Simulation summary

Within PBEsol, AlB3Sb4 (R3m, rhombohedral) is found to have a softest optical mode frequency at q = 0 (negative if unstable) of 44.05 1/cm.